monoclinic HfO$_{2}$, Mg$_\text{Hf}$-Li$_\text{i}$ associate, charge 0, spin 1/2, about C1 symmetry, nucleus: Mg with 6 O at 2.01 to 2.27 Å and 1 Li at 2.35 Å, part of the defect, 2.26 Å from the atom with the most spin
functional: r²SCAN on HSE06 geometries
remark: this charge is never the stable one; the isotropic part lacks core polarization
isotropic HFCC of magnesium-25: 1.60 MHz
b(²⁵Mg) = (A∥ − a)/2: -0.16 MHz

sapphire (Al$_{2}$O$_{3}$), C$_\text{Al}$-Mg$_\text{Al}$ associate, charge +3, spin 3/2, about C1 symmetry, nucleus: Mg with 6 O at 1.94 to 2.11 Å, part of the defect, 3.57 Å from the atom with the most spin
functional: DD-PBE0 on HSE06 geometries
remark: the ground state is unsure; the isotropic part lacks core polarization
isotropic HFCC of magnesium-25: 0.02 MHz
b(²⁵Mg) = (A∥ − a)/2: -0.05 MHz

periclase (MgO), Ti$_\text{Mg}$-H$_\text{i}$ associate, charge -1, spin 1, about C3v symmetry, nucleus: Mg with 1 H at 1.79 Å and 6 O at 2.12 to 2.24 Å, 2.84 Å from the atom with the most spin, mean of 3 alike
functional: HSE06
remark: the isotropic part lacks core polarization
isotropic HFCC of magnesium-25: -0.28 MHz
b(²⁵Mg) = (A∥ − a)/2: -0.30 MHz

monoclinic ZrO$_{2}$, C$_\text{O}$-Mg$_\text{Zr}$ associate, charge +1, spin 1/2, on the O site with 3 Zr at a mean 2.09 Å, about C1 symmetry, nucleus: Mg with 4 O at 1.95 to 2.05 Å and 1 C at 2.10 Å, part of the defect, 2.1 Å from the atom with the most spin
functional: HSE06
remark: this charge is never the stable one; the isotropic part lacks core polarization
isotropic HFCC of magnesium-25: -43.0 MHz
b(²⁵Mg) = (A∥ − a)/2: -3.19 MHz